{"formula": "clean AlN(10-10)", "case": "surface Al atom (bonded to 3 N, and to N of the adsorbate; level with the adsorbate-free surface's top heavy atom) beside reacted SiH3(NiPr2) (split into C6H16NSi (on Al and N) and H (on Al)), coverage 1.08 per nm²", "xc": "HSE06 ΔSCF on r2SCAN+rVV10 geometries", "remark": "its lab check passed, but had no case like this; its calibration, in a metal, may not carry over; other products may be lower", "BE(Al 2p3/2) relative to E_vac of the surface prior to adsorption (single-line experimental calibration) [eV]": 77.80}
{"formula": "clean Al(111) surface", "case": "surface Al atom (bonded to 8 Al, and to W of the adsorbate; 0.2 Å below the adsorbate-free surface's top heavy atom) beside the adsorbed product of the step WF6 → WF5* + F*, coverage 0.91 per nm²", "xc": "r2SCAN ΔSCF on r2SCAN+rVV10 geometries", "remark": "its lab check passed, but had no case like this; the product may have lower forms", "Al 2p3/2 binding energy (referenced to the Fermi level, calibrated to one measured line) [eV]": 72.16, "aluminum 2p3/2 core-electron binding energy shift (ΔCEBE) from the same level in the substrate [eV]": -0.49, "initial-state component of the Al 2p3/2 binding energy shift with respect to the substrate line [eV]": -0.55, "final-state contribution to the Al 2p3/2 core-level shift relative to the substrate peak [eV]": 0.06}